First-principles data

a-InGaZnO4 (cooling rate 3 K/ps), O atom (bonded to 2 In, 1 Ga and 2 Zn; to 2 In, 1 Ga and 1 Zn without the defect; 2.43 Å from the defect) at an O vacancy (charge +2; the missing O was bonded to 1 In, 1 Ga and 2 Zn; nearest metals Zn at 2.1 Å, Zn at 2.2 Å, Ga at 2.2 Å, In at 2.3 Å and Ga at 2.9 Å) | DFT (r2SCAN) (remark: not checked against measurements; a learned potential made the glass; without the cell's charged background, about 0.2 eV higher per unit of positive charge; with the core hole its sign may differ) | initial-state contribution to the O 1s binding energy shift from the average over O atoms in the defect-free film: 0.28 eV | O 1s BE shift (initial state only, same atom, defective minus pristine): 0.27 eV